{"compound": "monoclinic GaAlO3(001) slab", "space_group": "C2/m, No. 12", "system": "11.1 Å film", "method": "PBEsol", "average nearest-neighbor distance [Å]": 1.790, "slab thickness between the outermost nuclei [Å]": 10.12, "shortest nearest-neighbor distance [Å]": 1.740}
{"compound": "In2Al2GaAs5", "space_group": "C2, No. 5", "method": "PBEsol", "crystallographic density Dx [g/cm3]": 4.874, "average nearest-neighbor distance [Å]": 2.491, "cell length a [Å]": 13.01, "unit-cell edge length b [Å]": 5.838, "lattice constant c [Å]": 9.200, "lattice parameter β (conventional cell) [degrees]": 134.8}
{"compound": "WTiMoS6", "space_group": "P3m1", "method": "rev-vdW-DF2", "bulk modulus B0 [GPa]": 60}
{"compound": "La2BiO2", "space_group": "I4/mmm, No. 139", "system": "neutral Bi monovacancy, 25-atom cell, from the pure elements", "method": "AM05", "remark": "doubtful: it includes the strain energy of another functional's geometry", "defect formation enthalpy ΔHf [eV]": 1.53}
{"compound": "C", "system": "N at a substitutional site in a sheet, 5.56% N", "method": "PBE", "remark": "doubtful: the moment doesn't fit the electron count, so bands are partly filled on this k-mesh", "total spin magnetic moment of the cell [μB]": 0.556, "maximum site-projected spin moment [μB]": 0.077}
{"compound": "TaMoN2", "system": "(10-10)-oriented slab, about 7 Å thick", "method": "PBEsol", "cell length a [Å]": 2.863, "unit-cell edge length b [Å]": 5.735, "average nearest-neighbor distance [Å]": 2.120, "thickness excluding van der Waals radii [Å]": 6.216}
{"compound": "YScTa2O8", "space_group": "P2", "system": "Hf substituting for Sc, 1 in 4", "method": "SevenNet-0+D3(BJ) (machine-learned potential)", "substitutional energy [eV]": 0.09}
{"compound": "MgZn2Cd3O6", "space_group": "Cm", "method": "SevenNet-0 (machine-learned potential)", "V/N [Å3/atom]": 14.5}
{"compound": "full-Heusler MnNi2Sb(110) slab", "system": "4.2 Å film", "method": "LDA", "E_vac − EF [eV]": 4.38}
{"compound": "TaMo2SnSe3S5", "space_group": "P3m1, No. 156", "method": "PBE", "calculated VBM–CBM gap [eV]": 0.00}
{"compound": "L10 TiGa(101) slab", "system": "9.1 Å film", "method": "PET-MAD-S 1.6 (machine-learned potential)", "surface formation energy [J/m^2]": 1.76}
{"compound": "MgCdZn4O6", "space_group": "R3", "method": "PBE+D3(BJ)", "remark": "doubtful: it includes the strain energy of another functional's geometry", "formation energy referenced to the R3 phases of MgZn2O3 and CdZn2O3 [meV/atom]": 0.848}